Al4 Nb1 Ni3 Ru2 (P4mm) by r²SCAN → volume per atom 13 A^3/atom